With transition-state theory on optB88-vdW//r²SCAN+rVV10, we obtain for the reaction O-[C3H9Si]* + Ru(dmpd)2 → O-Ru(dmpd)* + [C3H9Si]dmpd (Ru(dmpd)2 = bis(2,4-dimethylpentadienyl)ruthenium) at a full inhibitor layer of (dimethylamino)trimethylsilane (bound by SiMe3(NMe2) + H* → SiC3H9* + C2H7N; 2.8 per nm²) on amorphous SiO2 with 4.1 OH per nm² (1.45 nm² cell, gas at 10 Pa) (remark: not checked against measurements; from a constrained structure, not a true saddle; one patch of a glass that a learned potential made; the final products' energy is unknown; the slab has a lower form; with estimated vibrations) a log10 of the site-normalised net rate (s⁻¹) at 150 °C, parallel reactions not considered of -47.9, a log10 of the site-normalised net rate (s⁻¹) at 250 °C, parallel reactions not considered of -39.1 and a log10 of the site-normalised net rate (s⁻¹) at 350 °C, parallel reactions not considered of -33.0.
Calculations on the reaction C4H9S* + H* → BuSH at a full inhibitor layer of butanethiol (bound by BuSH + OH* → C4H9S* + H2O; 5.2 per nm²) on amorphous InGaZnO4 with 6.9 OH per nm² (1.16 nm² cell) with transition-state theory on r²SCAN+rVV10 (remark: this method missed its lab check on layers' densities and losses; one patch of a glass that a learned potential made; the loss may only thin the layer; the slab has a lower form) yield a log10 of the site-normalised net rate (s⁻¹) at 150 °C, parallel reactions not considered of -4.4, a log10 of the site-normalised net rate (s⁻¹) at 250 °C, parallel reactions not considered of -0.1, a log10 of the site-normalised net rate (s⁻¹) at 350 °C, parallel reactions not considered of 2.7 and a log10 of the site-normalised net rate (s⁻¹) at 450 °C, parallel reactions not considered of 4.6.
Calculations on the reaction Hacac → C5H7O2* + H* (Hacac = acetylacetone (enol)) on AlN(0001) with 75% of the surface Al atoms bearing NH<sub>2</sub> and 25% bearing NH<sub>3</sub> (1.00 nm² supercell, gas pressure 10 Pa) with transition-state theory on HSE06-D3(BJ)//r²SCAN+rVV10 (remark: r2SCAN+rVV10 missed its lab check on sticking probabilities; from a constrained structure, not a true saddle; the polar slab has an unscreened field; the product can fall back, so it assumes a further step that takes 1 s; with estimated vibrations) yield a log10 of the site-normalised net rate (s⁻¹) at 150 °C, parallel reactions not considered of -7.2, a log10 of the site-normalised net rate (s⁻¹) at 250 °C, parallel reactions not considered of -8.3, a log10 of the site-normalised net rate (s⁻¹) at 350 °C, parallel reactions not considered of -9.0 and a log10 of the site-normalised net rate (s⁻¹) at 450 °C, parallel reactions not considered of -9.5.
With transition-state theory on HSE06-D3(BJ)//r²SCAN+rVV10, we obtain for the reaction [C6H5S]* + Ru(tmm)(CO)3 → [C6H5S]Ru(tmm)(CO)2* + CO (Ru(tmm)(CO)3 = tricarbonyl(trimethylenemethane)ruthenium) at a full inhibitor layer of benzenethiol (bound by PhSH + NH2* → C6H5S* + NH3; 3.4 per nm²) on NH<sub>2</sub>/NH-terminated amorphous Si<sub>3</sub>N<sub>4</sub> (4.3 NH<sub>2</sub>/nm², 4.3 NH/nm²) (1.16 nm² supercell, gas pressure 10 Pa) (remark: not checked against measurements; a higher saddle may lie on the way; an unconfirmed saddle; its edge-sharing tetrahedra may be unusually reactive; one patch of a glass that a learned potential made; the slab has a lower form; with estimated vibrations) a log10 of the site-normalised net rate (s⁻¹) at 150 °C, parallel reactions not considered of -32.7, a log10 of the site-normalised net rate (s⁻¹) at 250 °C, parallel reactions not considered of -26.5 and a log10 of the site-normalised net rate (s⁻¹) at 350 °C, parallel reactions not considered of -22.3.